Simulation summary

compound	space group	case	theory	remark	result
Ta(CH3C(CH2)(CH3)N)(N(CH3)2)3 adsorbed on Al-terminated Al3Ta(110)	-	-	rev-vdW-DF2	some starts fell apart, so it may be short-lived	longest C-N bond length within the adsorbate 1.50 Å
the reaction CpH* → (Cp)* + H* on Al/Ni-terminated NiAl(110) precovered with 6.4 Al(CH3) per nm²	-	0.94 nm² cell	r²SCAN+rVV10//rev-vdW-DF2	not checked against measurements	reaction energy (each species adsorbed separately) 1.15 eV
neutral C atom interacting with a neutral Mg atom in vacuum	-	lowest electronic state found, interaction energy divided by the bare nuclear Coulomb repulsion	scalar-relativistic r²SCAN	not checked against measurements	screening function (0.07 Å apart) 0.635; screening function (0.1 Å apart) 0.540; screening function (0.125 Å apart) 0.474; screening function (0.15 Å apart) 0.419; screening function (0.2 Å apart) 0.338; screening function (0.25 Å apart) 0.281
amorphous Ta2O5 surface with an OH density of 4.7 nm⁻²	-	tricarbonyl(trimethylenemethane)ruthenium adsorbed on a full inhibitor layer of butanethiol (bound by BuSH + OH* → C4H9S* + H2O; 3.1 per nm²), less one molecule per cell,, slab cell with a surface area of 1.27 nm²	ωB97M-V//r²SCAN+rVV10	not checked against measurements; one patch of a glass that a learned potential made; the slab has a lower form	molecular adsorption energy (negative if bound) -1.05 eV
Ru(0001), with a quarter layer of O in hcp hollows (2×2)	-	C atom (bonded to 2 H and 2 C; one of 2 alike) of intact adsorbed BuNH2, coverage 0.99 per nm²	r²SCAN ΔSCF on r²SCAN+rVV10 geometries	its lab check passed, but had no case like this; the hole is probably overscreened in this small cell	core-level C 1s binding energy (from the Fermi level, calibrated to one measured line) 284.86 eV
H/Si(111) surface, H-covered everywhere but the reaction site	-	reaction GeH4(g) → GeH3* + H* (dissociative adsorption) at two neighbouring top atoms (bare Si and bare Si), lateral cell area of 1.15 nm²	rev-vdW-DF2//r²SCAN+rVV10	r2SCAN+rVV10 missed its lab check on barriers	activation barrier (from the adsorbed state) 0.10 eV; transition-state energy (relative to the separated reactants) -0.31 eV; reverse barrier 2.33 eV
Nb at the [1-10] Σ11 (113) symmetric tilt grain boundary in bcc Mo	-	area per solute atom of 0.99 nm²	PBEsol	only its sign in r2SCAN was checked against measurements	Rice-Wang change in the work of separation per solute atom (negative if embrittling) (solute at its most stable site on either fracture surface) 0.39 eV
CNH* dissociation into CN* and H* on the Si-terminated C49-TiSi2(021) surface (a < c < b)	-	-	optB88-vdW//rev-vdW-DF2	the same calculation in rev-vdW-DF2 missed its lab check	activation barrier from the adsorbed reactant 1.01 eV
gas-phase ligand exchange Rh(acac)(cod) + BH3 → RhH(cod) + BH2OC(CH3)(CHC(CH3)(O))	-	acac: acetylacetonate, cod: 1,5-cyclooctadiene	transition-state theory with Eckart tunneling on PBE0-D3(BJ)//ωB97X-D3(BJ)	not checked against measurements; a lower saddle may exist; overstated, as the saddle lies below the reactants	log10 of the rate constant in cm³ molecule⁻¹ s⁻¹ (100 °C, high-pressure limit) -11.9; log10 of the rate constant in cm³ molecule⁻¹ s⁻¹ (200 °C, high-pressure limit) -12.3; log10 of the rate constant in cm³ molecule⁻¹ s⁻¹ (300 °C, high-pressure limit) -12.5; log10 of the rate constant in cm³ molecule⁻¹ s⁻¹ (400 °C, high-pressure limit) -12.6
bixbyite In2O3	Ia-3	F on O's site next to Mg on In's site, charge +1, spin 1/2, on the In site with 6 O at a mean 2.18 Å, about C1 symmetry, nucleus: O with 2 In at 2.19 to 2.29 Å and 1 Mg at 2.22 Å, with the most spin	DD-PBE0 on HSE06 geometries	-	isotropic ¹⁷O hyperfine coupling a -41.8 MHz; axial ¹⁷O hyperfine coupling b (A∥ = a + 2b) -119 MHz; quadrupole coupling eQVzz/h of ¹⁷O -14.0 MHz; net spin on the atom (in its Voronoi cell) 0.802 electrons
O vacancy holding one H in amorphous In-Ga oxide (In:Ga = 1:5)	-	-	r2SCAN	a learned potential made the glass; not checked against measurements	standard deviation over sites of the lowest single-hop barrier (charge +1, H moves among the metals) 0.58 eV; standard deviation over sites of the lowest single-hop barrier (charge +1, from H on metal to a hydroxyl) 0.24 eV
amorphous TiO2	-	reaction Ti-O + H2 → Ti-H + H-O of one molecule with one Ti-O bond, at one 1.83 Å bond picked for a low transition state, with the attacked Ti bonded to 6 O, and the leaving O to 2 Ti at an angle of 146° to the bond	PBE0-D3(BJ) on r²SCAN+rVV10 geometries	barely checked against measurements; a learned potential made the glass; other bonds change too; probably about 0.2 eV too low, to judge by coupled cluster on molecules; the search is unsure in glasses with a metal; reducing the cations instead may be far more favourable; the attacked bond doesn't fully break; a higher saddle may lie on the way	transition-state energy (relative to the free gas and the empty glass) 1.11 eV; activation barrier (from the molecule's lowest state beside the bond) 0.87 eV
clean Si0.5Ge0.5(100)-p(2×2) with buckled dimers	-	reaction PH2(tBu) → PH2* + tBu* (PH2(tBu) = (tert-butyl)phosphine), surface cell area 1.22 nm², p = 10 Pa	transition-state theory on r²SCAN+rVV10	this method missed its lab check on sticking probabilities; a lower path may exist; one random arrangement of the alloy; with estimated vibrations	log10 of the prefactor of the reaction from the adsorbed state in s⁻¹ (250 °C) 12.8; log10 of the rate constant of the reaction from the adsorbed state in s⁻¹ (250 °C) -12.4
fluorinated wurtzite ZnO(0001), with 5.6 bridging F per nm², after adsorbing 5.5 HF per nm²	-	removal of one surface atom as ZnF2(g), 1.08 nm² cell	RPBE//r²SCAN+rVV10	not checked against measurements; a rebuilt layer, which a real surface needn't reach; an upper bound; the polar slab has an unscreened field	removal energy (at the easiest site found, with any ligands taken from the surface) 2.72 eV
cubic Pd3NaO4	#223	r2SCAN-relaxed structure	PBEsol	-	product ρλ of resistivity and mean free path (constant mean free path) 20.3 ×10⁻¹⁶ Ω m²
CH2C(O)CHC(CH2)O(ads) → CH2C(CH)O(ads) + CH2CO(ads) on Ni(111)	-	-	optB88-vdW//rev-vdW-DF2	not checked against measurements	reaction energy (each species adsorbed separately) 0.94 eV
neutral Co atom interacting with a neutral Zr atom in vacuum	-	lowest electronic state identified	scalar-relativistic r²SCAN	-	highest occupied orbital energy (1.2 Å apart) -3.21 eV; highest occupied orbital energy (1.3 Å apart) -3.15 eV; highest occupied orbital energy (1.4 Å apart) -3.18 eV; highest occupied orbital energy (1.5 Å apart) -3.18 eV; highest occupied orbital energy (1.6 Å apart) -3.20 eV; highest occupied orbital energy (1.8 Å apart) -3.29 eV
an As dangling bond (backed by one Al, one Ga and one In) near the interface of Al2O3 on As-terminated In0.5Ga0.5As(001)	-	1.0 Å into the In0.5Ga0.5As from interface 2, the lower As-terminated (001) face of In0.5Ga0.5As against Al2O3, total charge 0, reaction: As-H + HF → As-F + H2	r²SCAN+rVV10	one path at one site in one model; an end point may not be fully relaxed; more than one step, with one saddle converged; the path dips below its start; not checked against measurements	forward barrier 0.97 eV
O2 on Se's site in free-standing monolayer 1T-PtSe2	-	-	dielectric-dependent range-separated hybrid r²SCAN	the same atoms are lower as another defect; such values missed their lab check	transition level above valence band (0/-1) 2.32 eV; transition level below conduction band (0/-1) 0.15 eV; transition level relative to the vacuum level (0/-1) -4.12 eV
gas-phase reaction AlH2Et → AlH + C2H6	-	-	CCSD(T)//PBE0-D3(BJ)	not checked against measurements	activation enthalpy at 298 K (one step) 244.7 kJ/mol
otherwise clean Ge(001)-2×1, with one Sb atom as the first atom's partner in its dimer	-	reaction Cl* + H* → HCl(g) (recombinative desorption) at neighbouring atoms of two dimers in one row (Ge-Cl and Ge-H), 2.56 nm² cell	r²SCAN+rVV10	-	zero-point correction to the reaction energy (to the separated products) -0.06 eV
gaseous Ru(cod)(CO)⁺	-	doublet, cation of: carbonyl(1,5-cyclooctadiene)ruthenium	ωB97X-D3(BJ)	-	Hirshfeld charge on the Ru atom 0.51 e; Hirshfeld charge on the 1,5-cyclooctadiene ligand 0.41 e; Hirshfeld charge on the carbonyl ligand 0.08 e; Hirshfeld spin population on the Ru atom 0.98; Hirshfeld spin population on the 1,5-cyclooctadiene ligand 0.02; Hirshfeld spin population on the carbonyl ligand -0.01
Si(GeH3)(OH)2-GeH3 + H2SO5 reaction in water (Si–Ge bond oxidation, cluster model of SiGe)	-	3 more explicit waters, c(etchant) = 1 mol/L, etchant preassembled, oxidation in one step	LC-ωPBE-D3(BJ)/SMD//B3LYP-D4	this method missed its lab check	Gibbs energy of the reactant complex relative to the separated reactants (25 °C) 8.6 kJ/mol; Gibbs energy of the product complex relative to the separated reactants (25 °C) -474.1 kJ/mol
gas-phase protolytic ligand exchange between MoCl5 and CH3CH(CH3)OH forming Mo(CH3CH(CH3)O)Cl4 and HCl	-	-	ωB97X-D3(BJ)	-	activation entropy at 298 K and 1 bar (from separated reactants, doublet path) -186.5 J/(mol K); zero-point contribution to the activation enthalpy (from separated reactants, doublet path) -10.4 kJ/mol
gaseous Sc(OH)	-	name: hydroxoscandium	ωB97X-D3(BJ)	-	Hirshfeld charge on the Sc atom 0.24 e; Hirshfeld charge on the hydroxo ligand -0.24 e
Gd:Hf0.5Zr0.5O2 in the antipolar Pbca phase, 6.25 cation% Gd, with compensating V_O on 1.56% of O sites	-	in-plane cell vectors of the polar phase's (001) plane scaled by -3% biaxial strain, own orientation of lowest energy, one special quasi-random Hf15Zr15Gd2O63 cell	r²SCAN+rVV10	-	mean Bader charge of Gd 2.19 e; mean Bader charge of Hf 2.72 e; mean Bader charge of Zr 2.68 e; mean Bader charge of O -1.36 e
surface-bound SiHI on silicon-terminated NbSi2(10-12)	-	-	rev-vdW-DF2	this method missed its lab check	formation energy (against SiH4(g), HI(g) and H2(g)) -1.77 eV
aqueous [NiF3(H2O)3] complex	-	octahedrally coordinated, doublet spin state	ωB97M-V/SMD//B3LYP-D4 with no outer waters	-	intrinsic atomic orbital charge on Ni 1.68 e; mean intrinsic atomic orbital charge per F ligand -0.69 e; mean intrinsic atomic orbital charge per water ligand 0.13 e; intrinsic atomic orbital charge on the most positive H 0.447 e; spin population on Ni 0.92
Sb substituting for Si at the coincidence interface of tetragonal WSi2(110) with Si-terminated 3C-SiC(111)	-	A = 0.71 nm² per solute, coincidence lattice of 4:9 surface meshes, azimuthal rotation 0.2°, SiC strained by -1.7% and -2.5%	PBEsol	the same calculation in r2SCAN missed its lab check; an idealized interface, with no sites tried inside the SiC; includes a transfer of charge that parted faces wouldn't have	Rice-Wang change in the work of separation per solute atom (negative if embrittling) (solute on the SiC fracture surface) -1.97 eV
amorphous SiO2 with 4.1 OH per nm²	-	band of the Hf-Cl stretch of Cl bonded to Hf (mixed with the torsion of OH bonded to Si; one mode per cell) at the reacting site before the step O-H* + O-HfCl3* → (O)2HfCl2* + HCl (earlier: HfCl4 binds at O-H and loses Cl as HCl), 1.5 nm² cell	rev-vdW-DF2	one small patch, and a learned potential made the glass	mean length of the stretching bonds 2.312 Å
gaseous In(NH3)⁺	-	singlet, cation of: ammineindium	ωB97X-D3(BJ)	-	In-N distance 2.506 Å
amorphous In-Ga-Zn-O (In:Ga:Zn = 1:2:1)	-	Ga atom (bonded to 4 O at 1.85 to 1.87 Å), quenched sample no. 4, free of defects	HSE06 on r²SCAN geometries	such values missed their lab check; a learned potential made the glass	quadrupole coupling C_Q of ⁷¹Ga 8.3 MHz